MgGa2Te2Se2 in C2, #5 was studied in r2SCAN+rVV10, where its mean atomic volume equals 29 Å^3/atom. The (0001) surface of RbTh2P3 in P-3m1 (another cut) was studied in r2SCAN+rVV10 (remark: may be polar), where its E_surf equals 1.0 J/m². Within r²SCAN, Cu2Nb3O10 in Pbcn, #60 (remark: the magnetic order is undecided) is found to have a maximum local moment m_max of 0.89 μB, a μ_0M_s of 0.21 T, a magnitude of the spin polarization at the Fermi level of 100 % and an energy of the lowest non-ferromagnetic order relative to the ferromagnetic state of 0.2 meV per magnetic atom. Na4Mg2Al20O33F2 in R-3m, #166 was studied in r²SCAN, where its shear modulus of elasticity equals 58 GPa and its E equals 151 GPa. Within r²SCAN, Sn2(AsO4)(PO4)(OH)2·2H2O in P-1 is found to have a shear modulus of elasticity of 26 GPa and an E of 66 GPa. Within r²SCAN, SrY2Te4 in I-42d, #122 is found to have a r2SCAN electronic dielectric constant of 9.67. KMg3Pd(AsO4)3(1 1 0) in C2/c, #15 was studied in r²SCAN, where its E_surf equals 0.6 J/m². Within r²SCAN, Y8Co4PdSi4H3I7 in Cm, #8 (remark: the magnetic order is undecided) is found to have a maximum local moment m_max of 1.37 μB, a μ_0M_s of 0.03 T, a magnitude of the spin polarization at the Fermi level of 70 % and an energy of the lowest non-ferromagnetic order relative to the ferromagnetic state of -13.1 meV per magnetic atom. Cs2Li2SiO4 in P-1, #2 was studied in r²SCAN, where its self-trapped hole level depth equals 2.08 eV and its energy gain upon hole self-trapping equals 0.80 eV. Within r2SCANh, Ga15ReN16 in I-43m, #217 is found to have a mean atomic volume of 11 Å^3/atom. Within r2SCAN+rVV10, the (511) surface of Tb5Ag2Sb in Fmmm is found to have a work function φ of 3.5 eV. YAlSi2(01-11) in P-3m1, #164 was studied in r²SCAN, where its work function φ equals 3.9 eV. Within r2SCAN+U, Mg10Mn3O16 in Pmmm (remark: the magnetic order is undecided) is found to have a maximum local moment m_max of 2.68 μB, a μ_0M_s of 0.12 T and an energy of the lowest non-ferromagnetic order relative to the ferromagnetic state of -1 meV per magnetic atom. Within r²SCAN, PbMg15Te16 in P-4m2, #115 is found to have a shear modulus of elasticity of 10 GPa and an E of 28 GPa. HgAl2SiAs4 in I-42m, #121 was studied in r2SCAN+rVV10, where its shear modulus of elasticity equals 40 GPa and its E equals 103 GPa. Within r²SCAN, Nb2Re(01-11) in P-3m1, #164 is found to have an E_surf of 2.7 J/m². YSnTe3 in R3m, #160 was studied in r²SCAN, where its formation energy equals -0.9 eV atom⁻¹. GaVO4 in Immm was studied in r²SCAN, where its formation energy equals -2.3 eV atom⁻¹. AgCu6O8(0 1 0) in Pmn2_1, #31 was studied in r²SCAN, where its ΔE_F* (r2SCAN) equals 0.59 eV. SrPtTe in P2_13, #198 was studied in r²SCAN, where its net magnetization equals 0.0 μB per atom. GdBi7MnGe7Te20 in Cm, #8 was studied in r2SCAN+rVV10, where its formation energy equals -0.3 eV atom⁻¹. Within r2SCAN+U, Ni(BF4)F in C2/c, #15 is found to have a maximum local moment m_max of 1.73 μB, a μ_0M_s of 0.00 T and an energy of the lowest non-ferromagnetic order relative to the ferromagnetic state of -7 meV per magnetic atom. Within the study of a defect (r2SCAN, against HSE06's band edges), As on Se's site in Rb2Se in Pnma is found to have a mid-gap defect formation energy in the most favourable chemical-potential limit of 0.64 eV, an acceptor PL peak energy of 1.37 eV and a classical carrier capture barrier ΔEb of 0.99 eV. AgCu2TaTe4 in P-42m was studied in HSE, where its calculated energy band gap equals 1.7 eV. K2AgSbO4(1 0 0) in P4/mmm, #123 was studied in r²SCAN, where its E_vac − E_VBM equals 4.0 eV. Within r2SCANh, Nb18O19 in P4/mmm, #123 is found to have a formation energy of -2.3 eV atom⁻¹. Within HSE, Zn3TeS2 in Cc, #9 is found to have a calculated energy band gap of 2.5 eV. TaIr8(1 1 0) in I4/mmm, #139 was studied in r²SCAN, where its E_surf equals 3.0 J/m². Within r²SCAN, Ni4RhGaAl4(11-20) in R3m, #160 (remark: on (11−20), next to Rh) is found to have a r2SCAN activation energy for dissociation of adsorbed H2 of 0.05 eV and a H2 dissociation TS energy (r2SCAN) of -0.06 eV. BaSrCaH4F2 in I4mm was studied in r²SCAN, where its shear modulus of elasticity equals 26 GPa and its E equals 65 GPa. RbCaAgSnO4 in P21/m was studied in HSE, where its calculated energy band gap equals 2.6 eV. Zr4Ta2Pd16Ga7 in P4/mmm, #123 was studied in r²SCAN, where its mean atomic volume equals 16 Å^3/atom.